Computed values

r2SCAN gives orthorhombic Na2ZnSi2O6 (Fdd2) a maximum polar-mode LO frequency ωLO of 1093 cm-1.

r2SCAN with spin–orbit coupling gives negative charge carriers (e⁻) in rhombohedral CaSeF6 (R-3) a S (900 K, doping 1e+18 cm⁻³) of -824 μV K⁻¹, a S (900 K, doping 1e+19 cm⁻³) of -626 μV K⁻¹, a S (900 K, doping 1e+20 cm⁻³) of -427 μV K⁻¹ and a S (900 K, doping 1e+21 cm⁻³) of -228 μV K⁻¹.

r2SCAN predicts that cubic Laves phase LuIr2 has a superconducting Tc (mu* = 0.10) of 0.64 K and a superconducting Tc (mu* = 0.16) of 0.11 K.

r2SCAN+U gives Rb2NaCrF6 (Fm-3m) (at 300 K) a lattice component of thermal conductivity (κl) of 2.6 W/mK, an isotopically pure lattice thermal conductivity of 2.6 W/mK, a lattice contribution to the thermal conductivity with 100 nm grains of 2.0 W/mK, a phononic thermal diffusivity of 1.1 mm²/s, an isochoric heat capacity per unit volume of 2.45 MJ/(m³ K) and a heat-capacity-weighted mean anharmonic linewidth relative to frequency (%) of 4.7.

r2SCAN gives CuAl5Se8 (C2) (remark: signs depend on the cell's orientation) a clamped-ion electro-optic coefficient r12 of -1.11 pm/V, a clamped-ion electro-optic coefficient r61 of -1.10 pm/V, a clamped-ion electro-optic coefficient r32 of 0.89 pm/V, a clamped-ion electro-optic coefficient r43 of 0.88 pm/V, a clamped-ion electro-optic coefficient r22 of -0.62 pm/V and a clamped-ion electro-optic coefficient r52 of -0.34 pm/V.

HSE06 with spin–orbit coupling predicts that holes in laurionite-type Pb(OH)I has a maximum PF/τ at room temperature of 8.1 ×10¹⁰ W/(m K² s), a maximum PF/τ at 600 K of 20 ×10¹⁰ W/(m K² s) and a maximum PF/τ at 900 K of 30 ×10¹⁰ W/(m K² s).

r2SCAN gives Ta2Ru3Sn2 (R3m) (at 600 K) an ω at 50% κph accumulation (100 nm grains) of 81 cm-1 and an ω at 90% κph accumulation (100 nm grains) of 167 cm-1.

HSE06 with spin–orbit coupling predicts that holes in InGeSe (R-3m) has a S (300 K, doping 1e+18 cm⁻³) of 377 μV K⁻¹, a S (300 K, doping 1e+19 cm⁻³) of 192 μV K⁻¹ and a S (300 K, doping 1e+20 cm⁻³) of 62 μV K⁻¹.